DFT results

[DD-PBE0 on HSE06 geometries] alpha-Al2O3, Cr-for-Al substitution, charge 0, spin 3/2, about C3 symmetry, nucleus: Al with 6 O at 1.85 to 1.97 Å, 3.49 Å from the atom with the most spin, mean of 3 alike (remark: the isotropic part lacks core polarization): ²⁷Al Fermi contact coupling A_iso = 1.41 MHz, ²⁷Al anisotropic hyperfine constant b (A∥ = a + 2b) = 0.55 MHz
[DD-PBE0 on HSE06 geometries] wurtzite AlN (space group P63mc), P on Al's site, charge +1, spin 1/2, about Cs symmetry, nucleus: Al with 4 N at 1.87 to 1.93 Å, 3.18 Å from the atom with the most spin (remark: this charge is never the stable one; the isotropic part lacks core polarization): ²⁷Al Fermi contact coupling A_iso = 72.8 MHz, ²⁷Al anisotropic hyperfine constant b (A∥ = a + 2b) = 4.09 MHz